Simulation summary

the (131) GaY$_3$S$_6$ surface [Cmc2$_1$, orthorhombic] was studied in r²SCAN, where its surface energy σ equals 0.69 J/m². Within r²SCAN, the (010) surface of K2BeSe2 [Ibam] is found to have a surface energy σ of 0.20 J/m². Within r2SCAN+rVV10, the (100) CdAg$_4$Ge$_2$S$_7$ surface [Cc, monoclinic] is found to have a surface energy σ of 0.50 J/m². the (111) Os$_4$Sc$_3$Pa surface [P4/mmm, tetragonal] was studied in r²SCAN, where its surface energy σ equals 2.21 J/m². the (010) MoYO$_3$ surface [Pnma, orthorhombic] was studied in r²SCAN (remark: may be polar), where its surface energy σ equals 1.77 J/m². Within r²SCAN, the (011) Ti$_2$K$_6$O$_7$ surface [P2$_1$/c, monoclinic] is found to have a surface energy σ of 0.43 J/m². the (201) AlYSe$_3$ surface [Pm, monoclinic] was studied in r²SCAN (remark: perhaps lowered by a distortion), where its surface energy σ equals 0.39 J/m². The (221) surface of HoNiCu4 [Cmmm] (no spin) was studied in r²SCAN, where its surface energy σ equals 1.68 J/m². Within r2SCAN+U, the (110) surface of α-MnMoO4-type CrVO4 [C2/m] is found to have a surface energy σ of 0.66 J/m². Within r²SCAN, the (0001) Al$_5$Mo surface [R$\bar{3}$c, rhombohedral] is found to have a surface energy σ of 1.60 J/m². Within r²SCAN, the (010) M-Ta$_3$LiO$_8$ surface is found to have a surface energy σ of 1.21 J/m². the (0001) HoRh3Ge7 surface [#167] was studied in r2SCAN+rVV10, where its surface energy σ equals 1.47 J/m².